| crystal | system | theory | remark | Cl–P bond length [Å] | height z (z = 0 at the top heavy atom of the adsorbate-free surface) [Å] |
|---|---|---|---|---|---|
| (111) surface of iridium with 25% of its fcc hollows occupied by oxygen in a 2×2 superstructure | Cl atom (bonded to P; one of 3 alike) of intact adsorbed PCl3, surface coverage 0.98 nm⁻² | r2SCAN+rVV10 | at best metastable, as a reacted form is lower | 2.04 | 2.1 |
| pristine rhodium (111) substrate | Cl atom (bonded to P; one of 2 alike) of intact adsorbed PCl3, surface coverage 1.01 nm⁻² | r2SCAN+rVV10 | at best metastable, as a reacted form is lower | 2.05 | 3.4 |